Simulation summary

ordered Cd0.8Hg0.2S0.6Te0.4 (Cm, No. 8), (010) facet, 4.3 Å slab by DFT-PBEsol -> ionization potential (IP) 5.60 eV
Cd4ZnS5, (010) film, about 10 Å thick ({110} on the underlying cubic axes), with Te for the outermost S by DFT-HSE06 -> ionization potential (IP) 5.24 eV
CaI2, Br substituting for I in a sheet, 1 in 24 by r2SCAN+rVV10 -> ionization potential (IP) 7.11 eV
ordered AlAs0.25Sb0.75 (P3m1, No. 156), (11-20) facet, 8.5 Å slab by DFT-r2SCAN -> ionization potential (IP) 5.34 eV
AuGaSe2 (I-42m), (101) surface, 5.1 Å film by DFT-PBEsol -> ionization potential (IP) 5.75 eV
Rb2P2MnS6 (P21/c, No. 14), (010) facet, 12.2 Å slab by DFT-r2SCAN -> ionization potential (IP) 4.41 eV
InMnI3, (110) film, about 8 Å thick (on the ordered crystal's own axes), with Cl for the outermost I by HSE12 -> ionization potential (IP) 6.50 eV
SnHgTl2Te4 (I-42m, No. 121), (100) facet, 4.2 Å slab by DFT-r2SCAN -> ionization potential (IP) 5.26 eV
In2MnTeO8 (Cmmm), (010) surface, 10.4 Å film by DFT-HSE06 -> ionization potential (IP) 8.27 eV
Ba2MgP2 (Cmc21), (100) surface, 8.9 Å film by DFT-r2SCAN -> ionization potential (IP) 3.24 eV
CrUO4 (P21/c, No. 14), (001) facet, 5.3 Å slab by DFT-r2SCAN (remark: doubtful) -> ionization potential (IP) 4.17 eV
PaCl4, (001) film, approx. thickness 8 Å, F instead of the outermost Cl by DFT-r2SCAN (remark: doubtful: the cells may be in different spin or electronic states, so their differences needn't come from the stated change) -> ionization potential (IP) 5.55 eV